crystal	system	method	remark	reaction energy without zero-point or thermal corrections [eV]	reaction free energy at 200 °C with each gas at 1 bar [eV]	reaction free energy at 300 °C with each gas at 1 bar [eV]	reaction free energy at 400 °C with each gas at 1 bar [eV]
reaction Co(tmeda)Cl2(g) + HCHO(g) → Co(s) + CH3N(CH3)CHCHN(CH3)CH3(g) + CO(g) + H2(g) + 2 HCl(g)	tmeda: tetramethylethylenediamine	r2SCAN+rVV10//rev-vdW-DF2	this method missed its lab check, putting depositions too far uphill	3.14	0.71	0.29	-0.12
reaction MoCp(CO)2(NO)(g) + 21/4 O2(g) → Mo(s) + 4 CO2(g) + 3 CO(g) + 1/2 N2(g) + 5/2 H2O(g)	-	r2SCAN+rVV10//rev-vdW-DF2	this method missed its lab check, putting depositions too far uphill	-20.02	-22.56	-23.07	-23.59
the reaction ZrBr4(g) + 13/6 [AlI3]2(g) + 13/2 H2(g) → ZrAl3(s) + 4/3 AlBr3(g) + 13 HI(g)	-	optB88-vdW//rev-vdW-DF2	this method missed its lab check, putting depositions too far uphill	14.54	10.79	10.11	9.44
reaction Rh(acac)(CO)2(g) + 3 HCOOH(g) → Rh(s) + 10 CO(g) + 13/2 H2(g)	acac: acetylacetonate	RPBE//rev-vdW-DF2	this method missed its lab check, putting depositions too far uphill	10.37	0.21	-1.52	-3.25
reaction 8/3 CoAl(s) + Co(tmeda)Cl2(g) → 2 AlN(s) + 11/3 Co(s) + 2 C(s) + 1/3 [AlCl3]2(g) + 4 CH4(g)	tmeda: tetramethylethylenediamine	r2SCAN+rVV10//rev-vdW-DF2	this method missed its lab check, putting depositions too far uphill	-7.10	-9.61	-10.04	-10.46
reaction Ir(C2H4)2(acac)(g) + 21/4 O2(g) → Ir(s) + 2 C2H4(g) + 4 CO2(g) + CO(g) + 7/2 H2O(g)	acac: acetylacetonate	r2SCAN+rVV10//rev-vdW-DF2	this method missed its lab check, putting depositions too far uphill	-20.11	-23.16	-23.78	-24.39
the reaction 1/2 [ScBr3]2(g) + 15/2 SiH2I2(g) → ScSi(s) + 5 SiHI3(g) + 3/2 SiBr2(g) + 5 H2(g)	-	rev-vdW-DF2	this method missed its lab check, putting depositions too far uphill	3.00	1.12	0.78	0.42
reaction 2 Mo((CH3)3CN)2(N(CH3)2)2(g) + 12 (CH3)3CNH2(g) → Mo2N(s) + 24 CH3CH2CH3(g) + 19/2 N2(g)	-	optB88-vdW//rev-vdW-DF2	this method missed its lab check, putting depositions too far uphill	-5.04	-20.97	-23.95	-26.88